Computed values

Co7Al in Fm-3m, +0.75% uniaxial strain along [001]
functional: PET-OMat-S (machine-learned potential)
remark: without LO-TO splitting
top optical phonon: 364 cm⁻¹

Mg2HfZr3In6 in I4mm, at 3 GPa
functional: r²SCAN
remark: without LO-TO splitting
top optical phonon: 245 cm⁻¹

ZnCd2Se3 in Cc
functional: PBEsol
remark: without LO-TO splitting
top optical phonon: 210 cm⁻¹

Hf1 Ru1 Si2 Ti1 in I-4m2, on the lattice of HfRuNiSi2
functional: HSE06
remark: without LO-TO splitting
top optical phonon: 664 cm⁻¹

F5 Fr2 Zn1 in P4/mmm, +2% uniaxial strain along [110], other dimensions held
functional: PET-MAD-S 1.6 (machine-learned potential)
remark: without LO-TO splitting
top optical phonon: 370 cm⁻¹

V2AlC MAX phase in P63/mmc, -1.5% biaxial strain in the (11-20) plane
functional: HISS
remark: without LO-TO splitting
top optical phonon: 745 cm⁻¹

Ge1 H1 In1 Sr1 in P3m1
functional: PBEsol
remark: without LO-TO splitting
top optical phonon: 1036 cm⁻¹

Cs2HfBr6 in P-3m1
functional: PBEsol
remark: without LO-TO splitting
top optical phonon: 198 cm⁻¹